Calculated properties

crystal, symmetry, method, remark, energy of mixing from LaAuO3 and LaAuS3 in the P21/m structure [meV/atom]
monoclinic LaAuS2O, "P2_1, #4", r²SCAN+D3(BJ), doubtful: it includes the strain energy of another functional's geometry, 62.30